r2SCAN+rVV10 run on cubic TlBr(100) on top of rhombohedral Al₂O₃(0001) finished: ideal work of separation = 0.760 J/m2, minimum atom–atom distance between film and substrate = 2.42 angstrom, dipole potential step across the interface = -0.353 eV
r2SCAN+rVV10 with HSE06 band edges run on hexagonal AlN(10-10) on a monoclinic ScTaO₄(010) substrate finished: barrier height for holes going from AlN to ScTaO₄ = 1.74 eV, barrier height for electrons going from ScTaO₄ to AlN = 1.59 eV
r2SCAN+rVV10 run on cubic CdS(110) on top of orthorhombic K₂SO₄(010) finished: ideal work of separation = 0.513 J/m2, minimum atom–atom distance between film and substrate = 2.29 angstrom, dipole potential step across the interface = 1.01 eV
r2SCAN+rVV10 with HSE06 band edges run on Ru(0001) coating on La₂O₃(0001) finished: n-type SBH = 2.29 eV
r2SCAN+rVV10 run on tetragonal Hf₃Te₂(001) on top of cubic Ti₃InN(100) finished: ideal work of separation = 1.17 J/m2, minimum atom–atom distance between film and substrate = 2.73 angstrom, Φ(Hf₃Te₂) − Φ(Ti₃InN) = 0.440 eV
r2SCAN+rVV10 run on P63/mmc Ti(0001) on Pn-3m Cu2O(111) finished: minimum atom–atom distance between film and substrate = 1.91 angstrom, dipole potential step across the interface = 0.124 eV
r2SCAN+rVV10 run on orthorhombic HfSi₂(010) on top of hexagonal WC(10-10) finished: ideal work of separation = 4.02 J/m2, minimum atom–atom distance between film and substrate = 1.86 angstrom, Φ(HfSi₂) − Φ(WC) = -1.32 eV
r2SCAN+rVV10 with HSE06 band edges run on tetragonal TaO₂(100) contact to rhombohedral ZnSnF₆(01-12) (remark: this method failed a lab check: a barrier's change between two metals on one substrate) finished: n-type SBH = 0.334 eV, p-type SBH = 5.99 eV